Computed values

| crystal | system | method | remark | result |
|---|---|---|---|---|
| Si(111), with one H on each top Si atom | etch step (*Si)Si(OH)3 + H2O(g) → *SiH + Si(OH)4(g) (H2O breaking the last Si-Si back bond; once the site has reacted with 2 H2O), 1.15 nm² cell | transition-state theory on HSE06-D3(BJ)//r2SCAN+rVV10 with a ωB97M-V cluster correction | r2SCAN+rVV10 missed its lab check on barriers | log₁₀ of the barrier-crossing rate (s⁻¹ per free site) from the gas phase at 25 °C and 1 Torr -15.6; log₁₀ of the barrier-crossing rate (s⁻¹ per free site) from the gas phase at 250 °C and 1 Torr -8.4; log₁₀ of the barrier-crossing rate (s⁻¹ per free site) from the gas phase at 600 °C and 1 Torr -4.5; log10 of the elementary-step rate constant in s⁻¹ from the adsorbed state at T = 25 °C -12.0; log10 of the elementary-step rate constant in s⁻¹ from the adsorbed state at T = 250 °C -2.0; log10 of the elementary-step rate constant in s⁻¹ from the adsorbed state at T = 600 °C 3.3 |
| α-cristobalite SiO2(101) with 4.9 single silanols per nm² | etch step (*CH2)(*O)2SiF + H(g) → (*O)2SiHF + *CH2• (H• breaking the Si-C back bond, from the Si side; CH2 in place of one of the site's O neighbours), 1.63 nm² cell | transition-state theory on RPBE//r2SCAN+rVV10 | r2SCAN+rVV10 missed its lab check on barriers; semilocal DFT tends to lower or remove radicals' barriers | log10 r (r in s⁻¹ per free site) from the gas phase at 1 Torr, 25 °C -12.5; log10 r (r in s⁻¹ per free site) from the gas phase at 1 Torr, 250 °C -5.2; log10 r (r in s⁻¹ per free site) from the gas phase at 1 Torr, 600 °C -1.3 |